Calculated properties

- amorphous InGaZnO4 of low density (4.75 g/cm³), O atom (bonded to 1 In and 2 Ga; 3.19 Å from the defect) at interstitial H (charge -1; as H on metal; nearest metals Zn at 1.7 Å, In at 2.2 Å, In at 2.2 Å, Ga at 2.9 Å and In at 3.3 Å): LAK on r2SCAN geometries (remark: such values missed their lab check; a learned potential made the glass; usually not the lowest form at this charge; includes a lasting rearrangement of the glass) ¹⁷O quadrupole coupling constant (C_Q) 3.33 MHz